Calculated properties

r²SCAN gives LaMn2GeP (#107) a resistivity times mean free path along worst axis of 42.6 ×10⁻¹⁶ Ω m².